r2SCAN gives CsMg4As3 (P4/mmm) a lattice parameter a of 4.474 angstrom, a lattice parameter c of 10.82 angstrom, a density ρ of 3.487 g/cm^3 and a mean nearest-neighbor separation of 2.799 angstrom. HSE03 gives KICl$_2$ (potassium dichloroiodate) (R$\bar{3}$m, no. 166) (using the RbICl$_2$ cell parameters) a theoretical band gap of 3.07 eV.